DFT results

Q: What does PBEsol give for Co2 Ni1 Si5 Ta1 [P3m1]?
A: The c33 is 306.4 GPa, the c44 is 59.70 GPa, the isotropic Poisson ratio (VRH) is 0.325, the polycrystalline P-wave velocity is 6.506 km s⁻¹, the polycrystalline transverse sound velocity is 3.311 km s⁻¹ and the Debye temperature from elastic constants is 465.4 K.

Task: estimate the mBEEF result for a neutral In monovacancy in Bi1 In2 Sb1 [I-42d] (32 atoms/cell).
Answer: calculated HOMO-LUMO energy gap ΔE_HL 0.000 eV